Calculated properties

1. CH₃CHCH₃ on the Ni/Si-terminated NiSi(010) surface (b < a < c setting): optB88-vdW//rev-vdW-DF2 (remark: the same calculation in rev-vdW-DF2 missed its lab check) formation energy w.r.t. CH₄(g) + H₂(g) 0.91 eV
2. interstitial O near the interface of SiO2 on Si0.75Ge0.25(001) strained to Si, 0.8 Å into the Si0.75Ge0.25 from interface 2, bonded to 2 Si at charge 0, bonded to 2 Si at charge -2, Fermi level at the VBM of Si0.75Ge0.25, against O2 molecules: r2SCAN (remark: one site in one model; its rebonding leaves an atom further out short of a bond; not checked against measurements) formation energy of the -1 charge state -0.11 eV, formation energy of the -2 charge state -0.04 eV
3. N-doped amorphous In-Ga-O (one N_O, In:Ga = 1:5), mean over sites, Fermi level at the conduction band minimum, against ½N₂ and ½O₂: DD-PBE0 (remark: a learned potential made the glass; not checked against measurements, and a related check on crystals missed) energy required to form the defect in charge state +1 6.42 eV, energy required to form the defect in charge state -1 2.98 eV
4. CH₂(ads) on Rh(111) precovered with cyclopentadienyl (Cp) groups at 1.9 per nm², surface cell area 1.57 nm²: RPBE//rev-vdW-DF2 (remark: the same calculation in rev-vdW-DF2 missed its lab check on clean surfaces) formation energy w.r.t. CH₄(g) + H₂(g) 1.31 eV
5. Hf(NH2)Cp2Cl adsorbed on Hf/N-terminated HfN(100): RPBE//rev-vdW-DF2 (remark: the same calculation in rev-vdW-DF2 missed its lab check) ΔEf (vs. Hf(s), CH₄(g), HCl(g), NH₃(g), H₂(g)) 8.99 eV
6. Al(CH3)2 adsorbed on Al/Co-terminated CoAl(110) precovered with 14.3 Al per nm², 0.91 nm² cell: rev-vdW-DF2 (remark: this method missed its lab check on clean surfaces; an adsorbed state may be short-lived) E_form (ref. Al(s), CH₄(g), H₂(g)) 0.63 eV, E_ads − E_ads(clean surface), positive if weaker 0.70 eV
7. CH₃C(CH)CH₃ adsorbed on the (110) facet of Mo₅Si₃ with Si as the terminating layer: r²SCAN+rVV10//rev-vdW-DF2 (remark: the same calculation in rev-vdW-DF2 missed its lab check) formation energy w.r.t. CH₄(g) + H₂(g) 2.98 eV
8. a Ge vacancy near the interface of GeO2 on Ge(001), 3.5 Å into the Ge from interface 1, at a site bonded to 4 Ge, Fermi level at the VBM of Ge, against Ge: r2SCAN (remark: one site in one model; a nearby site is lower; a lower state of another sort isn't counted; not converged with the cell's size; not checked against measurements) formation energy of the 0 charge state 3.06 eV, formation energy of the -1 charge state 2.81 eV
9. Si vacancy near the interface of a SiO₂ layer on 4H-SiC(11̄00), 5.6 Å into the 4H-SiC from interface 2, at a site bonded to 4 C, Fermi level at the VBM of 4H-SiC, against Si: HISS (remark: one site in one model; not checked against measurements) formation energy of the -1 charge state 9.97 eV, formation energy of the -2 charge state 12.90 eV, formation energy of the -3 charge state 16.19 eV, formation energy of the -4 charge state 20.03 eV
10. vacancy on the Si site near the interface of HfO₂/SiO₂ on Si₀.₇₅Ge₀.₂₅(001) pseudomorphic to Si, 3.1 Å into the Si0.75Ge0.25 from interface 4, the lower (001) face of Si0.75Ge0.25 against SiO2, at a site bonded to 2 Ge + 2 Si, Fermi level at the VBM of Si0.75Ge0.25, against Si: HSE06 (remark: one site in one model; not converged with the cell's size; not checked against measurements) formation energy of the -1 charge state 3.98 eV, formation energy of the -2 charge state 4.64 eV
11. Cl interstitial in amorphous In-Zn-O (In:Zn = 2:1), average over sites, Fermi energy at the conduction band bottom, with respect to ½Cl₂: r2SCAN (remark: a learned potential made the glass; not checked against measurements) energy required to form the defect in charge state -1 -0.69 eV
12. near-interface hydrogen interstitial in a-SiO₂/ML-MoS₂, 0.4 Å into the monolayer MoS2 from interface 1, bonded to 1 O at charge +1, bonded to 1 S at charge -1, Fermi level at the VBM of monolayer MoS2, against H2 molecules: HSE06+D3(BJ) (remark: one site in one model; not checked against measurements) formation energy of the 0 charge state 1.49 eV, formation energy of the -1 charge state 3.29 eV
13. SiIN(C(CH₃)(NCH(CH₃)₂))(CH(CH₃)₂) on the Co/Si-terminated CoSi₂(110) surface: optB88-vdW//rev-vdW-DF2 (remark: the same calculation in rev-vdW-DF2 missed its lab check) formation energy with gas-phase CH₄, NH₃, SiH₄, HI and H₂ molecules as reference 3.80 eV
14. CH₃CH(CH₂)NC(CH₃)NCH(CH₃)CH₃ adsorbate on the Co/Si-terminated CoSi(100) slab with a pre-existing Si adlayer of 15.4 atoms nm⁻², surface cell area 1.56 nm²: r²SCAN+rVV10//rev-vdW-DF2 (remark: the same calculation in rev-vdW-DF2 missed its lab check on clean surfaces; the surface itself rearranges; the layer rearranges into a lower form than its reference; an adsorbed state may be short-lived; the layer is metastable; the slab's lower magnetic state isn't used) formation energy E_f with respect to gaseous CH₄, NH₃ and H₂ 6.12 eV, E_ads − E_ads(clean surface), positive if weaker 0.46 eV
15. V_O in a-InGaZnO₄ (cooling rate 3 K/ps), mean over 3 sites with 1 In + 1 Ga + 1 Zn around the O site, Fermi level at the conduction band minimum, against ½O2: HSE06 (remark: a learned potential made the glass; not checked against measurements) energy required to form the defect in charge state +2 4.08 eV
16. Hf(CH₂)(CH₃) adsorbed on the Si-terminated HfSi(210) surface (b < c < a): rev-vdW-DF2 (remark: this method missed its lab check) E_form (ref. Hf(s), CH₄(g), H₂(g)) 1.05 eV
17. SiH2Cl adsorbed on Ni-terminated δ-Ni2Si(100) (axes b < a < c) precovered with 5.7 Cl per nm², 1.05 nm² cell: RPBE//rev-vdW-DF2 (remark: the same calculation in rev-vdW-DF2 missed its lab check on clean surfaces) formation energy E_f with respect to gaseous SiH₄, HCl and H₂ -1.06 eV, E_ads − E_ads(clean surface), positive if weaker 0.87 eV
18. vacant O site near the interface of amorphous Al₂O₃ on bixbyite-phase In₂O₃(001), 3.1 Å into the amorphous Al2O3 from interface 2, at a site bonded to 3 Al, Fermi level at the VBM of bixbyite In2O3, against O2 molecules: HISS (remark: one site in one model; not checked against measurements) formation energy of the +1 charge state 2.50 eV, formation energy of the 0 charge state 6.56 eV
19. In_Al near the a-Al₂O₃/a-InGaZn₄O₇ interface, 5.1 Å into the amorphous Al2O3 from interface 2, at a site bonded to 5 O, Fermi level at the VBM of amorphous InGaZn4O7, against tetragonal In and fcc Al: HSE06 (remark: one site in one model; a hybrid's energy for a metal is a doubtful reference; not checked against measurements) formation energy of the 0 charge state 4.23 eV
20. self-trapped holes (a peroxide at charge +2) in amorphous Ga-Zn oxide (Ga:Zn = 2:1), located within a few Å of an O atom contributing to the VBM, whose bonds were originally 1.82 Å to Ga and 1.85 and 1.91 Å to Zn, εF at the CBM, relative to the defect-free host: r2SCAN (remark: a learned potential made the glass; not checked against measurements, and a related check on crystals missed; one site in one model; the holes would rather be in the valence band) energy required to form the defect in charge state +2 4.14 eV
21. SiFI adsorbate on a Mo/Si-terminated (110) slab of tetragonal MoSi₂: optB88-vdW//rev-vdW-DF2 (remark: the same calculation in rev-vdW-DF2 missed its lab check; some starts fell apart, so it may be short-lived) reaction energy of formation from gaseous HF, SiH₄, HI and H₂ -3.22 eV
22. SiHI₂* on Si-terminated PtSi(011) (b < a < c) at a preadsorbed Si coverage of 15.8 nm⁻², surface cell area 1.58 nm²: r²SCAN+rVV10//rev-vdW-DF2 (remark: the same calculation in rev-vdW-DF2 missed its lab check on clean surfaces; the surface itself rearranges; the search may have missed a lower arrangement of the layer) formation energy E_f with respect to gaseous HI, SiH₄ and H₂ -2.62 eV, E_ads − E_ads(clean surface), positive if weaker 0.24 eV
23. In on Si's site near the interface of pseudomorphic Si0.75Ge0.25 on Si(001), 2.1 Å into the Si0.75Ge0.25 from interface 1, at a site bonded to 4 Si, Fermi level at the VBM of Si0.75Ge0.25, against tetragonal In and Si: HSE06 (remark: one site in one model; a hybrid's energy for a metal is a doubtful reference; not checked against measurements) formation energy of the -1 charge state 1.67 eV
24. interstitial H in amorphous In-Nb oxide (In:Nb = 5:1), mean over sites, Fermi level at the conduction band minimum, against ½H2: HISS (remark: a learned potential made the glass; not checked against measurements; single trapped electrons weren't searched, and may be lower in hybrids; some of its traps are shallow in r2SCAN, and may ionise in a larger cell) energy required to form the defect in charge state -1 0.08 eV